Computed values

Compound  Space group  System  Method  Remark  Result
HoNiBi₂(0 0 1) surface  P4/nmm  -  learned potential, on a structure that it relaxed and DFT didn't  -  E_ads(C) from an ML potential on its own relaxed geometry without DFT relaxation 3.62 eV; CH₃ adsorption energy E_ads by machine-learned force field (MLFF-optimised geometry, not re-optimised with DFT) 0.62 eV; E_ads(C) − E_ads(CH₃) (ML potential energies and geometry, not DFT-relaxed) 2.99 eV
beryllium-doped BAs with a dopant concentration of 10^19.6 cm⁻³, grown at 900 °C with anion share 0.35 and a hydrogen partial pressure of 10^0 bar  -  -  VASP (PBEsol with hybrid band edges)  in holes, at the solubility limit  log10 of the doping limit per cubic centimeter 19.22
CaBe2Ge2-type YIr₂Si₂  -  -  DFT-r2SCAN  -  net magnetic moment μ 0.00 Bohr magnetons per atom
BaAgP  P63/mmc  (10-13) surface  DFT-r2SCAN  -  surface energy 0.73 J/m2
LiLa₃(1 1 0) surface  Pm-3m  -  DFT-PBE  -  surface energy 0.68 J/m2
NdNiAl(1 0 1) surface  Pnma  -  the study of adsorption in BEEF-vdW (on RPBE's structures)  -  BEEF-vdW ensemble uncertainty in the N adsorption energy 0.35 eV
Nb₄VSn₂Si  I4/mcm  -  DFT-PBEsol  the magnetic order is undecided  net magnetic moment μ 0.00 Bohr magnetons per atom
KIF₆  R-3  -  vdW-DF-cx  -  net magnetic moment μ 0.00 Bohr magnetons per atom